gaseous ZrF2Cl2⁺ (doublet, cation of: dichlorodifluorozirconium) was studied in ωB97X-D3(BJ), where its Zr Hirshfeld charge equals 1.12 e, its Hirshfeld (stockholder) charge of each F atom equals -0.19 e, its Hirshfeld (stockholder) charge of each Cl atom equals 0.12 e, its Hirshfeld spin on Zr equals 0.00, its Hirshfeld spin population on each F atom equals 0.00 and its Hirshfeld spin population on each Cl atom equals 0.50.
Within DLPNO-CCSD(T)/CBS//B3LYP-D4 plus ωB97M-V/SMD solvation, the aqueous cleavage of the Si-O bond of Si(OH)2F-OSiH3 (a cluster model of SiO2) by OH⁻ (3 further explicit waters, etchant at 1 mol/L, associative path) (remark: this method missed its lab check) is found to have a Gibbs free energy of the reactant complex relative to the separated reactants at 25 °C of -24.8 kJ/mol, a ΔG‡(TS1) relative to separated reactants (Si–O formation + 2 H transfers, 25 °C) of 34.0 kJ/mol, a Gibbs free energy of the intermediate (adduct) relative to the separated reactants at 25 °C of -26.0 kJ/mol, a G(TS2) − G(separated reactants) for the Si–O bond-breaking step at 25 °C of 8.6 kJ/mol and a ΔG(separated reactants → product complex) at 25 °C of -21.4 kJ/mol.
Substitutional Mg on the Si site at the interstitial-type Frank partial dislocation in silicon (space group Fd3̄m) (Burgers vector 1/3⟨111⟩, line along ⟨110⟩, fault plane (111), core structure: 5/7 ring, with every atom fourfold, one defect per 15.4 Å of line) was studied in HSE06 on r²SCAN geometries (remark: not checked against measurements), where its ground-state charge of the core-segregated defect with EF at the middle of the band gap equals 0.00 e, its equilibrium charge state q in the bulk for EF = E_VBM + Eg/2 equals -1 e, its Fermi level above the bulk VBM at which the defect in the bulk changes between charge states +1 and 0 equals 0.24 eV, its Fermi level above the bulk VBM at which the defect in the bulk changes between charge states 0 and -1 equals 0.45 eV and its Fermi level above the bulk VBM at which the defect in the bulk changes between charge states -1 and -2 equals 0.81 eV.
Within B2GP-PLYP-D3(BJ)//ωB97X-D3(BJ), the gas-phase dissociative ionization e⁻ + hfac → CF3C(O)CHCO⁺ + CF3 + 2 e⁻ (parent molecule: the neutral radical of the hexafluoroacetylacetonato ligand) (remark: not checked against measurements) is found to have a thermodynamic threshold energy at 0 K of 11.01 eV.
Within harmonic transition-state theory on r²SCAN+rVV10//rev-vdW-DF2, CH₃N(C)CH₃* dissociation to CH₃N(C)CH₂* + H* at the (111) surface of rhodium (remark: the same calculation in rev-vdW-DF2 missed its lab check on barriers; the slab's lower magnetic state isn't used) is found to have a log10 of the forward rate constant in s⁻¹ at 200 °C of 1.6, a log10 of the forward rate constant in s⁻¹ at 300 °C of 3.4, a log10 of the forward rate constant in s⁻¹ at 400 °C of 4.8 and a log10 of the reverse rate constant in s⁻¹ at 300 °C, per site at unit coverages of 5.9.
Within rev-vdW-DF2, gaseous In(tBu)3 (from the crystal with space group P21/c, 4 formula units per primitive cell) is found to have a total dipole moment μ_tot of 0.15 D and a d_avg(In–C) of 2.249 Å.
Within r²SCAN on HSE06 geometries, Cl_C in carbon (space group Fd3̄m) (charge -2, spin 1/2, about Cs symmetry, nucleus: C with 3 C at 1.48 to 1.49 Å and 1 Cl at 2.06 Å, with the most spin) (remark: in a test radical the isotropic part was over 25% off the all-electron value) is found to have an isotropic ¹³C hyperfine coupling constant of 212 MHz and a dipolar ¹³C hyperfine coupling constant T (A∥ = a_iso + 2T) of 63.4 MHz.
The band of the antisymmetric C-H stretch of CH3 bonded to N (the higher in wavenumber of 2 such; 6 modes per cell) at the reacting site after the step O-H* + SiMe2(NMe2)2 → O-SiMe(NMe2)2* + CH4 on (101)-oriented alpha-cristobalite SiO₂ with 4.9 Q3 Si-OH surface sites per nm² (A_cell = 1.6 nm²) was studied in PBEsol (remark: such values missed their lab check in r2SCAN+rVV10; the product may have lower forms), where its intensity-weighted ⟨ν̃_harm⟩ equals 2995 cm^-1.
Within scalar-relativistic r²SCAN, the Ar + V system (two neutral atoms in free space) (most stable electronic state found within the spin-unrestricted approach) is found to have an expectation value of S² at a separation of 0.2 Å of 0.78, an expectation value of S² at a separation of 0.25 Å of 3.75, an expectation value of S² at a separation of 0.3 Å of 0.78, an expectation value of S² at a separation of 0.35 Å of 3.75, an expectation value of S² at a separation of 0.4 Å of 3.75 and an expectation value of S² at a separation of 0.45 Å of 0.75.
Within HSE06 on r²SCAN geometries, an In atom (bonded to 4 O and 1 H; to 4 O without the defect; 2.20 Å from the defect) at an O vacancy holding one H (charge +1; as H on metal; the missing O was bonded to 3 In; nearest metals In at 2.2 Å, In at 2.2 Å, In at 2.3 Å, In at 3.8 Å and In at 3.8 Å) in amorphous In2O3 (remark: such values missed their lab check, which had only other elements; a learned potential made the glass) is found to have a QCC C_Q for In-115 of -258 MHz.
L10 titanium aluminide (r2SCAN-relaxed structure) was studied in PBEsol, where its ρ₀λ product along a (constant mean free path approximation) equals 8.17 ×10⁻¹⁶ Ω m², its ρλ along the c axis at constant λ equals 10.3 ×10⁻¹⁶ Ω m² and its resistivity-mean free path product ρλ in the constant-λ approximation (from the orientationally averaged conductivity) equals 8.76 ×10⁻¹⁶ Ω m².
The reaction SiH2Cl2(g) → SiHCl2* + H* (dissociative adsorption) at the two atoms of one dimer (bare Si and bare Si) on clean Si₀.₂₅Ge₀.₇₅(001)-(2×1) strained to Si (−3.0%) (lateral cell area of 2.36 nm²) was studied in transition-state theory on RPBE//r²SCAN+rVV10 (remark: r2SCAN+rVV10 missed its lab check on barriers; one random arrangement of the alloy), where its log10(rate/s⁻¹) per free site from the gas at 1 Torr, 300 °C equals -3.3, its log10(rate/s⁻¹) per free site from the gas at 1 Torr, 400 °C equals -2.6 and its log10(rate/s⁻¹) per free site from the gas at 1 Torr, 500 °C equals -2.1.
CHCHCHCHC(ads) → CHCHCHC(ads) + CH(ads) on Ir(111) was studied in RPBE//rev-vdW-DF2 (remark: not checked against measurements), where its surface reaction energy ΔE, each adsorbate in its own cell equals -0.06 eV.
Within transition-state theory with Eckart tunneling on ωB97M-V//ωB97X-D3(BJ), the gas-phase ligand exchange Pt(CH3)2(cod) + AlH3 → PtH(CH3)(cod) + AlH2(CH3) (cod: 1,5-cyclooctadiene) (remark: not checked against measurements; one step's saddle wasn't found in DFT; overstated, as the saddle lies below the reactants) is found to have a log₁₀ reaction probability per collision (100 °C, high-pressure limit) of 0.0, a log₁₀ reaction probability per collision (200 °C, high-pressure limit) of -0.1, a log₁₀ reaction probability per collision (300 °C, high-pressure limit) of -0.5 and a log₁₀ reaction probability per collision (400 °C, high-pressure limit) of -1.0.
Within r²SCAN+rVV10 with HSE06 band edges, Sn_Se in cristobalite-like germanium diselenide (space group I4̄2d) (optimal growth conditions for doping, Sn at -0.54 eV and Se at -0.42 eV on a chemical-potential scale where the pure elements are 0) (remark: not converged with the cell's size; not checked against measurements) is found to have a charge-state +2 formation energy (EF at the VB maximum) of 0.09 eV, a charge-state +1 formation energy (EF at the VB maximum) of 0.88 eV, a charge-state 0 formation energy (EF at the VB maximum) of 1.28 eV, a charge-state -1 formation energy (EF at the VB maximum) of 3.10 eV, a charge-state -2 formation energy (EF at the VB maximum) of 4.75 eV and a defect formation energy E^f for a mid-gap Fermi level of 1.28 eV.
Within r²SCAN, 1/3[21̄1̄0](011̄1) slip in zirconium diboride (space group P6/mmm) (interlayer distance across the slip plane: 1.45 Å) (remark: not checked against measurements) is found to have an unstable SFE with both in-plane and out-of-plane relaxation of 2960 mJ/m² and a u_max/u_slip on the γ-line, relaxed both normal to the plane and sideways of 0.33.
Within r²SCAN ΔSCF on r²SCAN+rVV10 geometries, a Mo atom (in Cl2Mo; bonded to 2 Cl, and to 4 Mo of the surface) of the adsorbed product of the step MoCl3* → MoCl2* + Cl* (earlier: MoCl5 dissociates at its bond to Cl, then the fragment gives Cl to the face) on adsorbate-free Mo (110) facet (0.89 nm⁻² coverage) (remark: not checked against measurements; the product may have lower forms; less sure for a transition metal in a compound) is found to have a Mo 3d5/2 chemical shift ΔEB referenced to Mo with 6 C neighbours in hexacarbonylmolybdenum vapour after adding the work function of the surface without the adsorbate of -2.80 eV, an initial-state part of the Mo 3d5/2 shift (relative to Mo bonded to 6 C in gaseous hexacarbonylmolybdenum, after adding the adsorbate-free surface's work function) of 0.31 eV and a final-state (screening) part of the Mo 3d5/2 shift (relative to Mo bonded to 6 C in gaseous hexacarbonylmolybdenum, after adding the adsorbate-free surface's work function) of -3.11 eV.
the elementary step CH₃CNC* → CH₃C* + CN* on Ni-terminated δ-phase Ni₂Si(100) (b < a < c setting) was studied in rev-vdW-DF2 (remark: this method missed its lab check), where its Ea from the adsorbed reactant equals 0.72 eV.
Within HSE06, an O vacancy with 2 La in place of 2 Hf beside it near the interface of monoclinic HfO2(001) on amorphous SiO2 (0.7 Å from interface 1, on the monoclinic HfO₂ side) (remark: one site in one model; a metastable level; this method missed its lab check) is found to have a Fermi level above the monoclinic HfO₂ VBM at which charge states +2 and +1 have equal formation energy of 0.81 eV and a Fermi level above the monoclinic HfO₂ VBM at which charge states +1 and 0 have equal formation energy of 0.25 eV.
the gas-phase dissociation RhMe(CO)2⁻ → Rh(CO)2 + CH3⁻ was studied in ωB97M-V//ωB97X-D3(BJ) (remark: not checked against measurements), where its fragmentation energy at 0 K equals 3.44 eV.
Within B2GP-PLYP-D3(BJ)//ωB97X-D3(BJ), the gas-phase dissociative ionization e⁻ + TeMeCl → TeCl⁺ + CH3 + 2 e⁻ (remark: not checked against measurements) is found to have a thermodynamic threshold energy at 0 K of 10.98 eV.
Within RPBE//rev-vdW-DF2, CH₂OH adsorbed at the (011) face of IrSi with Si termination (axis convention b < a < c) (remark: the same calculation in rev-vdW-DF2 missed its lab check) is found to have a formation energy (gas-phase references: CH₄, H₂O, H₂) of 1.60 eV.
Within r²SCAN+rVV10, the reaction Si-O + HF → Si-F + H-O of one molecule with one Si-O bond in porous organosilica glass (SiCOH) with Me/Si = 2/3 (simulation cell: Si₂₇C₁₈O₄₅H₅₄) (arithmetic mean across 3 typical bonds) (remark: this method missed its lab check on reaction energies; the glass is a bond-switching model) is found to have a reaction energy relative to the gas-phase molecule and the pristine glass (negative = exothermic) of -0.31 eV.
the gas-phase dissociation NiCl2(PH3) → NiCl2 + PH3 was studied in PBE0-D3(BJ)//ωB97X-D3(BJ) (remark: not checked against measurements), where its ΔE_diss(0 K) equals 0.86 eV.